compound; space group; case; functional; remark; result
CrN₅Nb₄ (100) surface; I4/m, no. 87; 10.3 Å film; SevenNet-l3i5 (machine-learned potential); -; E_surf 1.0 J m-2
SrAu2Al2; P4/nmm; (100) surface, 4.4 Å film; r2SCAN; -; work function 3.3 eV
potassium hexafluorohafnate; P6̄2m, no. 189; -; optB86b-vdW; -; electron effective mass 0.64 m0
BaOSb₂Sr₃ (100) surface; I4mm, no. 107; 7.4 Å film; SevenNet-l3i5 (machine-learned potential); -; E_surf 0.5 J m-2
AgBi₄Pd₃Sr₂; P4̄m2, no. 115; neutral palladium-site vacancy (VPd) (5-fold site), 30-atom cell, from the pure elements; PBEsol; -; E_f 0.6 eV
HfGe; -; (001) film, about 10 Å thick, with Ni for the outermost Ge; HSE06; -; average DOS within approximately ±0.2 eV of the Fermi level 0.512 states/eV per atom
Ga₈S₃Se₅; P3m1, no. 156; zinc incorporated on the gallium sublattice (ZnGa) (site 2 of 8), 1 in 24; rVV10; doubtful; "net spin magnetic moment per cell 0.122 μB; maximum local spin moment 0.011 μB"
Nb₅Ta₇; Cmmm, no. 65; molybdenum incorporated on the niobium sublattice (MoNb) (site 3 of 3), 1 in 10; PBEsol; -; substitution energy E_sub -0.3 eV